## CsRb2BiF6 (space group R3, no. 146), neutral H at an interstitial site, 40-atom cell
optB86b-vdW results
remark: doubtful
net spin moment of the cell: 0.004 μB
largest spin moment on one atom: 0.001 μB